Simulation summary

When Co2H in Pnnm, #58 (transition: Curie) is calculated with PBE linear response, mean field, the T_C^MFA (linear response) is 1836 K.